Computed values

Formula  Space group  Theory  Result
PtNiLa2O6  C2/m  HSE06  calculated energy band gap 3.5 eV
AlRu2Sc  P4/mmm  r2SCAN  real part of the dielectric constant at a wavelength of 633 nm -2.3; imaginary part of the dielectric constant at a wavelength of 633 nm 7.5